Simulation summary

As2Hf4PSb in P-6m2, Sn dopant on a Sb site (SnSb), substituted fraction x = 1/4; r²SCAN; lattice constant a 3.804 Å; lattice constant c 12.96 Å; mean distance from the doped site to its 6 nearest neighbours 2.909 Å; change in volume per atom 0.115 %
Bi2IrLiO6 in R3, Si dopant on a Bi site (SiBi) (site 2 of 2), substituted fraction x = 1/6; r²SCAN; substitution energy -2.40 eV
AsRhSc in Pnma, (001)-oriented surface, film thickness 15.0 Å; SG4 (remark: doubtful: it includes the strain energy of another functional's geometry); surface energy 1.94 J/m2
PdGeS3 in Cmc21; HSE06; calculated smallest direct gap 2.161 eV